Computed values

* monoclinic PdAu2Sn6 [No. 12], (100) surface, 10.1 Å thick layer: r2SCAN mean distance to the nearest neighbour 2.760 Å, distance between the film's outermost nuclei 9.572 Å, shortest distance between two atoms 2.677 Å
* rhombohedral RuNi2Cu2 [No. 166], (0001) surface, 10.2 Å thick layer: r2SCAN mean distance to the nearest neighbour 2.485 Å, distance between the film's outermost nuclei 8.080 Å, shortest distance between two atoms 2.472 Å
* orthorhombic TaRuSi [No. 62], (010) surface, 5.8 Å thick layer: r2SCAN mean distance to the nearest neighbour 2.428 Å, distance between the film's outermost nuclei 3.956 Å, shortest distance between two atoms 2.273 Å
* tetragonal Ti2CO [No. 141], (110) surface, 9.0 Å thick layer: r2SCAN mean distance to the nearest neighbour 2.033 Å, distance between the film's outermost nuclei 7.589 Å, shortest distance between two atoms 1.978 Å
* monoclinic La3Ru2Cu4 [No. 12], (001) surface, 8.0 Å thick layer: r2SCAN mean distance to the nearest neighbour 2.595 Å, distance between the film's outermost nuclei 5.943 Å, shortest distance between two atoms 2.352 Å
* RhNi3 [P63/mmc], (0001) surface, 8.2 Å film: r2SCAN mean distance to the nearest neighbour 2.489 Å, distance between the film's outermost nuclei 6.139 Å, shortest distance between two atoms 2.482 Å
* monoclinic LiVTiSe4 [No. 8], (010) surface, 3.5 Å thick layer: PBEsol mean distance to the nearest neighbour 2.405 Å, distance between the film's outermost nuclei 2.585 Å, shortest distance between two atoms 2.355 Å
* tetragonal Sr2FeO3Br [No. 129], freestanding sheet, number of layers: 1: r2SCAN+D3(BJ) mean distance to the nearest neighbour 2.271 Å, height between the outermost atoms 12.72 Å, lattice constant a 3.927 Å
* ZrNbRu2 [Fm-3m], (110) surface, 6.7 Å film: r2SCAN mean distance to the nearest neighbour 2.701 Å, distance between the film's outermost nuclei 4.857 Å, shortest distance between two atoms 2.622 Å
* monoclinic In3BiSe [No. 11], (010) surface, 8.9 Å thick layer: PBEsol mean distance to the nearest neighbour 2.826 Å, distance between the film's outermost nuclei 8.236 Å, shortest distance between two atoms 2.695 Å
* Sc4C2F3 [P-3m1], sheet, 1 layer: r2SCAN+D3(BJ) mean distance to the nearest neighbour 2.230 Å, height between the outermost atoms 10.25 Å, lattice constant a 3.273 Å
* orthorhombic Sc4O [No. 64], (110) surface, 8.4 Å thick layer: PBEsol mean distance to the nearest neighbour 2.152 Å, distance between the film's outermost nuclei 7.104 Å, shortest distance between two atoms 2.049 Å
* monoclinic Ba8Au2P [No. 12], (100) surface, 6.6 Å thick layer: PBEsol mean distance to the nearest neighbour 3.066 Å, distance between the film's outermost nuclei 3.917 Å, shortest distance between two atoms 2.839 Å
* Y5AuTe4, (001)-oriented slab, roughly 9 angstroms thick, using the ordered phase's crystallographic axes, outermost yttrium atoms replaced by indium: PBEsol mean distance to the nearest neighbour 2.903 Å, height between the outermost atoms 6.285 Å, distance from a replaced site to the nearest atom of the rest of the film 2.637 Å
* tetragonal Pt8In [No. 139], (001) surface, 7.9 Å thick layer: r2SCAN mean distance to the nearest neighbour 2.741 Å, distance between the film's outermost nuclei 6.571 Å, shortest distance between two atoms 2.710 Å
* MgGeF4 [P1], sheet, 2 layers: rVV10 mean distance to the nearest neighbour 1.930 Å, height between the outermost atoms 11.07 Å, mean spacing of the layers 6.243 Å
* RhPdZnAl [P4mm], (110) surface, 10.7 Å film: r2SCAN mean distance to the nearest neighbour 2.541 Å, distance between the film's outermost nuclei 8.716 Å, shortest distance between two atoms 2.453 Å
* hexagonal CaLaRh4In2 [No. 187], (11-20) surface, 6.8 Å thick layer: r2SCAN mean distance to the nearest neighbour 2.669 Å, distance between the film's outermost nuclei 5.169 Å, shortest distance between two atoms 2.540 Å
* tetragonal PdPb2 [No. 140], (100) surface, 17.2 Å thick layer: r2SCAN mean distance to the nearest neighbour 2.879 Å, distance between the film's outermost nuclei 16.11 Å, shortest distance between two atoms 2.788 Å
* Ir2In3, (0001)-oriented slab, thickness ≈ 11 Å, Ga substituted for the outermost In: PBEsol mean distance to the nearest neighbour 2.638 Å, height between the outermost atoms 8.849 Å, distance from a replaced site to the nearest atom of the rest of the film 2.533 Å
* orthorhombic HgZnS2 [No. 26], (010) surface, 20.7 Å thick layer: HSE06 mean distance to the nearest neighbour 2.394 Å, distance between the film's outermost nuclei 18.71 Å, shortest distance between two atoms 2.348 Å
* Ta3MnRu2, (110)-oriented slab, thickness ≈ 9 Å, Ti substituted for the outermost Mn: PBEsol mean distance to the nearest neighbour 2.630 Å, height between the outermost atoms 6.875 Å, distance from a replaced site to the nearest atom of the rest of the film 2.762 Å
* PuTe [Fm-3m], (110) surface, 4.3 Å film: PBEsol mean distance to the nearest neighbour 3.038 Å, distance between the film's outermost nuclei 2.822 Å, shortest distance between two atoms 3.038 Å
* rhombohedral La5NS4 [No. 166], (010) surface, 7.9 Å thick layer: r2SCAN mean distance to the nearest neighbour 2.709 Å, distance between the film's outermost nuclei 6.335 Å, shortest distance between two atoms 2.317 Å